DFT results

N occupying the oxygen site in underdense a-InGaZnO4 (ρ = 5.53 g cm⁻³), at an O site originally bonded to Zn at 2.07 Å, In at 2.09 Å, In at 2.15 Å, Zn at 2.17 Å, Fermi level at the conduction band minimum, against ½N2 and ½O2 by HSE06 (relaxed in HSE06) (remark: a learned potential made the glass; not checked against measurements, and a related check on crystals missed; one site in one model) => formation energy (charge +1) 5.78 eV, formation energy (charge 0) 4.49 eV, formation energy (charge -1) 3.97 eV
CHOH adsorbed on Mo(110) by r²SCAN+rVV10//rev-vdW-DF2 (remark: the same calculation in rev-vdW-DF2 missed its lab check; some starts fell apart, so it may be short-lived) => formation energy (against CH4(g), H2O(g) and H2(g)) 1.02 eV
CH2C(C)CH2O on Ru(10-15) by RPBE//rev-vdW-DF2 (remark: the same calculation in rev-vdW-DF2 missed its lab check) => formation energy (against CH4(g), H2O(g) and H2(g)) 4.62 eV